{"compound": "InGaZnO₄ with an amorphous structure", "system": "O atom (neighbours Ga at 1.89 Å (which has 4 O), Ga at 2.05 Å (5 O), In at 2.32 Å (5 O), In at 2.35 Å (5 O); 2.8 Å from the defect) at an O vacancy (charge 0; the missing O was bonded to 3 In and 1 Zn; nearest metals Zn at 1.6 Å, In at 1.6 Å, In at 2.3 Å, In at 2.5 Å and Ga at 3.6 Å)", "method": "r2SCAN with a full core hole", "remark": "such values missed their lab check; a learned potential made the glass", "shift of the onset of the O K-edge absorption (relative to the same atom without the defect) [eV]": -0.56, "shift of the centroid of the O K-edge absorption (relative to the same atom without the defect) [eV]": -0.10}
{"compound": "hydrogen interstitial (H_i) in a-In-Ga-Zn-O with In:Ga:Zn = 2:3:1", "method": "HISS", "remark": "a learned potential made the glass; not checked against measurements; leaves out levels buried in the valence band; some of its traps are shallow in r2SCAN, and may ionise in a larger cell", "standard deviation over sites of the filled Kohn-Sham defect level (charge -1, as a hydroxyl beside two trapped electrons) [eV]": 0.69}